{"formula": "clean Ta(110)", "case": "O atom (bonded to 3 Ta of the surface) of reacted CO2 (split into CO (on Ta) and O (on Ta)), θ = 0.81 nm⁻²", "xc": "PBEsol ΔSCF on r2SCAN+rVV10 geometries", "remark": "other products may be lower", "O 1s binding energy (referenced to the Fermi level, calibrated to one measured line) [eV]": 530.62}
{"formula": "perovskite superlattice with BaTiO3 and BaSnO3 layered parallel to the (110) plane", "case": "superlattice of 1 and 1 alternating cation planes, stress-free, P4mm, pseudocubic a ≤ b, clamped single domain at 0 K", "xc": "PBEsol", "remark": "the same calculation in r2SCAN+rVV10 missed its lab check", "cross-plane relative permittivity εr between applied fields of ±1 MV/cm": 32.5, "induced polarization perpendicular to the layers at E = 1 MV/cm [μC cm⁻²]": 2.79, "stored energy density ∫E dP from 0 to 1 MV/cm normal to the layers [J/cm³]": 1.39}
{"formula": "OH-terminated α-cristobalite SiO2(101) bearing 4.9 single Si–OH groups per square nanometer", "case": "P atom (in a molecule with no bond to the surface; bonded to 4 O) of intact adsorbed PO(OMe)3, θ = 0.61 nm⁻²", "xc": "PBEsol ΔSCF on r2SCAN+rVV10 geometries", "remark": "its lab check passed, but had no case like this", "EB(P 2p3/2) (adsorbate-free surface E_vac = 0, calibrated to one experimental line) [eV]": 139.89}
{"formula": "shorted capacitor of tetragonal (P42/nmc) Hf0.5Zr0.5O2 (100) between RuAl(110) electrodes", "case": "8 cation planes thick, ordered alloy, clamped to the polar phase's lattice, pseudocubic indices, fourfold axis in the plane along the polar phase's long axis, CsCl-type RuAl strained to fit the film, abrupt single-domain model, planes counted from an interface, mean of both sides", "xc": "r2SCAN+rVV10", "remark": "not checked against measurements", "cation ⟨q_Bader⟩ in cation layer 1 [e]": 2.41, "cation ⟨q_Bader⟩ in cation layer 2 [e]": 2.66, "cation ⟨q_Bader⟩ in cation layer 3 [e]": 2.67, "cation ⟨q_Bader⟩ in cation layer 4 [e]": 2.67}
{"formula": "OsAl", "sg": "Pm-3m", "case": "Zn migration by the vacancy mechanism, on Al's site, paired with a vacancy of Al", "xc": "RPBE on r2SCAN geometries", "remark": "the same calculation in r2SCAN missed its lab check; an upper bound", "diffusion activation energy at constant vacancy concentration [eV]": 3.38}
{"formula": "adsorbed NO on fluorinated bixbyite-phase In2O3(111) with a bridging F density of 3.4 nm⁻²", "case": "not dissociated, surface concentration 0.56E14 cm-2", "xc": "rev-vdW-DF2//r2SCAN+rVV10", "remark": "not checked against measurements; a self-trapped state could be lower; the gap nearly closes, so it's sensitive to the cell and method; a bond of the surface opens", "E_ads (negative for stable adsorption) [eV]": -0.60}
{"formula": "P substituted at the Zr position in non-crystalline Cu50Zr50", "case": "avg. over sites", "xc": "r2SCAN", "remark": "a learned potential made the glass", "electrons lost by P according to Bader charge analysis [e]": -1.36, "Bader atomic volume of P [Å3]": 18.8, "on-site magnetic moment of P [Bohr magnetons]": 0, "minimum interatomic distance to P [Å]": 2.30}
{"formula": "bare β-Ga2O3(010)", "case": "ordered monolayer of the alcohol C18H38O (R-OH → RO* + H*, R = octadecyl, H* on a surface anion), 2-molecule cell, 2.91 molecules/nm²", "xc": "r2SCAN+rVV10 on rev-vdW-DF2 geometries", "remark": "this kind of calculation missed its lab check; such changes were mostly too negative", "surface-dipole contribution to the work function change on coating (vacuum-level step, no band bending) [eV]": -1.40}
{"formula": "cubic silicon carbide", "sg": "F-43m, No. 216", "case": "interstitial Na at the core of the pure-edge Lomer dislocation with Si core atoms, Burgers vector 1/2⟨110⟩, line along ⟨110⟩, glide plane (001), core structure: 5/7 ring, one defect per 12.3 Å of line", "xc": "r2SCAN", "remark": "this method missed its lab check in Si; the crystal between the cell's cores is strongly sheared", "Eb to the dislocation (q = +1, Eb > 0 attractive) [eV]": 5.06}
{"formula": "the gas-phase oxidative addition Mo(C6H6)(CO)2 + H2O → MoH(C6H6)(OH)(CO)2", "xc": "PBE0-D3(BJ)//ωB97X-D3(BJ)", "remark": "the same calculation in ωB97M-V missed its lab check on transition metals' reaction enthalpies; the path may end in a higher isomer of the product", "ΔH of reaction at 298 K [kJ/mol]": -40.0}
{"formula": "the reaction Rh(C2H4)2(acac)* → Rh(C2H4)2* + acac* on Rh(211) precovered with 7.9 O per nm²", "case": "1.78 nm² cell, acac: acetylacetonate", "xc": "r2SCAN+rVV10//rev-vdW-DF2", "remark": "the same calculation in rev-vdW-DF2 missed its lab check on clean surfaces' barriers; the surface itself rearranges; the barrier may be too high, as the path starts above the reactants' lowest state; the saddle has no imaginary mode on a rigid slab; the layer rearranges into a higher form than its reference, and a lower one may exist; DFT didn't follow the whole path; the slab's lower magnetic state isn't used", "activation barrier relative to the adsorbed reactant [eV]": 1.37}
{"formula": "otherwise hydrogen-covered germanium (110) face", "case": "loss peak (mostly the Ge-H stretch of GeH bonded to three Ge; the lower in wavenumber of 2 such) in the infrared difference spectrum (after less before, reacting groups only, field normal to the surface, 20 cm-1 line width) of the step BH3(g) → BH2* + H* (at two bonded surface atoms (bare Ge and bare Ge)), cell area 1.4 nm²", "xc": "r2SCAN+rVV10", "remark": "not checked against measurements; the product may have lower forms", "decrease in IR intensity per cell (single-line equivalent, matched by peak height) [km/mol]": 13}
{"formula": "the reaction cyclo[CH2CH2CH2CH2CH2CH]* → cyclo[CH2CH2CH2CH2CHCH]* + H* on Si/Ti-terminated C54-TiSi2(131) (axes a < b < c)", "xc": "r2SCAN+rVV10//rev-vdW-DF2", "remark": "not checked against measurements", "surface reaction energy ΔE, each adsorbate in its own cell [eV]": 0.41}
{"formula": "one Se atom on free-standing monolayer h-BN, Stone–Wales defected", "case": "permeation TS, relaxed defect asymmetric about the sheet plane, one side designated upper", "xc": "r2SCAN+rVV10", "remark": "bonds of the sheet break open; new bonds form within the sheet; the atom heals the defect", "total magnetization [Bohr magnetons]": 0.00}
{"formula": "reaction Hf(N(CH3)2)3Cp(g) + 6 SiH2Cl2(g) → HfSi(s) + 2 SiHCl3(g) + 3 SiCl2(g) + 4 C2H4(g) + 3 HCN(g) + 7 H2(g)", "xc": "rev-vdW-DF2", "remark": "this method missed its lab check, putting depositions too far uphill", "reaction energy without zero-point or thermal corrections [eV]": 12.24, "reaction free energy at 200 °C with each gas at 1 bar [eV]": 2.95, "reaction free energy at 300 °C with each gas at 1 bar [eV]": 1.28, "reaction free energy at 400 °C with each gas at 1 bar [eV]": -0.40}
{"formula": "amorphous indium gallium zinc oxide with an atomic ratio of In:Ga:Zn = 3:1:1", "case": "O atom (bonded to 3 In and 1 Ga; 3.48 Å from the defect) at an O vacancy with one H 2.8 Å away (charge -1; as H on metal; the missing O was bonded to 3 In and 1 Ga; the metals nearest to the vacant site are Ga at 1.4 Å, In at 2.0 Å, In at 2.5 Å, In at 3.6 Å and Ga at 3.9 Å)", "xc": "r2SCAN", "remark": "such values missed their lab check; a learned potential made the glass; metals trap two of the electrons, and in HSE06 such forms are almost never as stable as charge +1", "¹⁷O quadrupolar coupling constant C_Q [MHz]": 1.99, "electric field gradient asymmetry parameter": 0.62}
{"formula": "RuAl (CsCl structure) Σ3 (111)[1-10] STGB containing Zn substituted for Ru", "case": "solute concentration per unit boundary area: 6.49 nm⁻²", "xc": "r2SCAN + Landauer transport", "remark": "this method missed its lab check on pure metals' clean boundaries; may not be converged", "change in specific resistance relative to the clean grain boundary [fΩ m²]": 0.63, "ASR (area-specific resistance) [fΩ m²]": 2.14, "average reflection probability R [%]": 74.8, "areal Landauer conductance [×10¹⁵ S/m²]": 0.3501}
{"formula": "cubic yttrium oxide", "case": "Zr_Y–Zr_Y, charge -1, spin 1/2, on the Y site with 6 O at a mean 2.28 Å and the Y site with 6 O at a mean 2.28 Å, about C1 symmetry, nucleus: Zr with 6 O at 2.16 to 2.26 Å, part of the defect and with the most spin", "xc": "PBEsol on HSE06 geometries", "remark": "hardly checked against measurements for such a metal; much of the isotropic part may be the PAW potential's error; the isotropic part is numerically unsure by about 3 MHz; the orbital term is left out, and may be large; the isotropic part lacks core polarization", "⁹¹Zr Fermi contact term A_iso [MHz]": -78.3}
{"formula": "O vacancy with added N near the interface of monoclinic HfO2(001) on amorphous SiO2", "case": "1.5 Å from interface 1, on the monoclinic HfO2 side", "xc": "HSE06", "remark": "one site in one model; the defect moves or rebonds away from this site", "net spin moment, q = +3 [Bohr magnetons]": 2, "d_min of the N atom (bond to O, q = +3) [Å]": 1.263, "IAO charge of the N atom, charge state +3 [e]": -0.07, "Hirshfeld spin population of the most spin-polarized atom, N, charge state +3 [Bohr magnetons]": 1.27}
{"formula": "gas-phase conversion of MoCl5 to Mo(CH3CH2O)Cl4 via protonolysis by CH3CH2OH with release of HCl", "xc": "ωB97X-D3(BJ)", "length of the first reactant's molybdenum–chlorine bond undergoing reaction [Å]": 2.28, "MBO(Mo–Cl) for the reacting bond in the first reactant": 1.13, "Mo partial charge in the first reactant (Hirshfeld scheme) [e]": 0.65, "second reactant's reacting H–O bond length [Å]": 0.96, "Mayer bond order (MBO) of the reactive H–O bond in the second reactant": 0.98}
{"formula": "diamond (carbon)", "case": "point defect Zr_C, most stable geometry for each charge state", "xc": "r2SCAN", "lowest eigenvalue of the elastic dipole tensor in charge state +1, with the Fermi level at the VBM (positive for lattice expansion) [eV]": 26.3, "median eigenvalue of Pij for q = +1 and EF = Ev (positive = lattice expansion) [eV]": 48.6, "largest principal value of the elastic dipole tensor in charge state +1 with the Fermi level at the VBM (positive for lattice expansion) [eV]": 62.2}
{"formula": "clean MgO(100)", "case": "F atom (bonded to B) of intact adsorbed BF3, θ = 0.71 nm⁻²", "xc": "HSE06 ΔSCF on r2SCAN+rVV10 geometries", "remark": "its lab check passed, but had no case like this", "EB(F 1s) (adsorbate-free surface E_vac = 0, calibrated to one experimental line) [eV]": 690.72}
{"formula": "α-Al2O3", "sg": "R-3c", "case": "La on Al's site next to a vacancy of O, net spin 1 μB at charge -1 and 0 μB at charge -2", "xc": "HISS", "remark": "the spin is unsure", "ΔQ in the one-dimensional configuration coordinate diagram (-1/-2) [amu^½ Å]": 1.77, "maximum displacement of any atom between the q = -1 and q = -2 geometries [Å]": 0.16}
{"formula": "indium phosphide", "sg": "F-43m, No. 216", "case": "ordered alloy formed by replacing 1 out of every 8 In atoms with Mn, neutral In7MnP8 supercell, space group F-43m, uniaxial tension along [111], all other stress components relaxed", "xc": "RPBE", "true tensile stress at 15% strain [GPa]": 9.63, "true tensile stress at 16.3% strain [GPa]": 9.69, "true tensile stress at 17.5% strain [GPa]": 9.66, "true tensile stress at 18.8% strain [GPa]": 9.28, "true tensile stress at 20% strain [GPa]": 8.14}
{"formula": "m-hafnium oxide", "case": "N_O–Ta_Hf, O site with 4 Hf ligands, mean bond length 2.20 Å, net spin moment 1 μB when the charge is +1 and 0 μB when it is 0, metastable geometry at charge +1", "xc": "r2SCAN + one-dimensional multiphonon theory with HSE06 coupling", "remark": "one charge is never the lowest (negative U); the host also self-traps holes; from an extrapolated curve; other routes probably dominate; such values missed their lab check badly, and real capture can be far faster", "hole trapping cross-section at 300 K, direct multiphonon mechanism, trap charge 0 before capture [cm²]": 7.1e-19}
{"formula": "aluminum nitride", "case": "Ga_Al–V_Al, charge -2, spin 1/2, about Cs symmetry, nucleus: N with 2 Al at 1.86 Å and 1 Ga at 1.92 Å, with the most spin", "xc": "HSE06", "isotropic hyperfine parameter A_iso of ¹⁴N [MHz]": 33.3, "nitrogen-14 anisotropic hyperfine parameter (A∥ − a)/2 [MHz]": 37.4, "quadrupolar coupling constant CQ for nitrogen-14 [MHz]": 4.97, "asymmetry parameter η": 0.29, "Voronoi spin population of the atom [electrons]": 0.820, "s-orbital spin population in the atom's PAW sphere [electrons]": 0.022}
{"formula": "amorphous ternary oxide containing indium and gallium in a mole ratio of 2 to 1", "case": "Ga atom (bonded to 4 O; 3.09 Å from the defect) at interstitial H (charge +1; as a hydroxyl; nearest metals In at 2.5 Å, In at 2.7 Å, In at 2.7 Å, In at 2.8 Å and In at 2.9 Å)", "xc": "r2SCAN", "remark": "not checked against measurements; a learned potential made the glass; without the cell's charged background, about 0.2 eV higher per unit of positive charge; with the core hole its sign may differ", "Ga 1s binding energy shift in the initial-state approximation, relative to the Ga mean in the pristine film [eV]": -0.09, "Ga 1s binding energy shift without final-state effects, relative to the same atom in the absence of the defect [eV]": 0.10}
{"formula": "amorphous ternary oxide containing gallium and zinc in a mole ratio of 5 to 1", "case": "O atom (bonded to 3 Ga; 2.43 Å from the defect) at an O vacancy holding one H (charge +1; as H on metal; the missing O was bonded to 3 Ga; nearest metals Ga at 1.7 Å, Ga at 2.3 Å, Ga at 2.5 Å, Ga at 2.9 Å and Ga at 3.3 Å)", "xc": "r2SCAN", "remark": "not checked against measurements; a learned potential made the glass; without the cell's charged background, about 0.2 eV higher per unit of positive charge; with the core hole its sign may differ", "O 1s binding energy shift in the initial-state approximation, relative to the O mean in the pristine film [eV]": -0.34, "O 1s binding energy shift without final-state effects, relative to the same atom in the absence of the defect [eV]": 0.18}
{"formula": "gas-phase conversion of ZrHF3 to ZrH2F2 via protonolysis by H2 with release of HF", "xc": "PBE0-D3(BJ)//ωB97X-D3(BJ)", "remark": "the same calculation in ωB97M-V missed its lab check on transition metals' reaction enthalpies", "ΔH of reaction at 298 K [kJ/mol]": 216.1}
{"formula": "polar Pca2₁ phase of HfO2 with 18.8 cat.% Ho and compensating vacancies on 4.69% of O sites", "case": "zero pressure, one Hf26Ho6O61 SQS", "xc": "HSE06", "remark": "the polar phase is strongly distorted", "mean strain-clamped static permittivity, electronic plus ionic": 24.1, "static dielectric tensor component ε11 at fixed strain, with 1 along the long axis a": 20.3, "constant-strain static dielectric constant, b-axis component": 23.4, "static dielectric constant along the polar c axis at fixed strain": 28.7}
{"formula": "O3≡Ge• dangling bond near the GeO2/Ge(001) interface", "case": "3.7 Å into the amorphous GeO2 from interface 2, total charge 0, reaction: Ge-H + NH3 → Ge-NH2 + H2", "xc": "r2SCAN", "remark": "one path at one site in one model; the bonds that change differ from those named; more than one step, with one saddle converged; not checked against measurements", "transition-state energy relative to the isolated neutral passivated site and gas-phase NH3 [eV]": 1.34}
{"formula": "Sn monomer on bare TiC(100)", "xc": "transition-state theory on rev-vdW-DF2 with r2SCAN+rVV10's prefactor", "remark": "the same calculation in r2SCAN+rVV10 missed its lab check on barriers; only a scale, as the barrier is under 3 kT", "per-path rate constant for hopping in the lowest-barrier direction at 25 °C [s⁻¹]": 1.2e+11, "per-path rate constant for hopping in the lowest-barrier direction at 100 °C [s⁻¹]": 2.1e+11, "per-path rate constant for hopping in the lowest-barrier direction at 250 °C [s⁻¹]": 3.8e+11, "per-path rate constant for hopping in the lowest-barrier direction at 400 °C [s⁻¹]": 5.4e+11}